DFT results

Formula	Symmetry	Functional	Result
AlSb3	P6_3mc	HSE	calculated least direct gap 1.21 eV; calculated band gap with spin-orbit coupling 1.03 eV
LiGe10MoTe8Se4	P3m1	r2SCAN+rVV10	calculated band gap 0.29 eV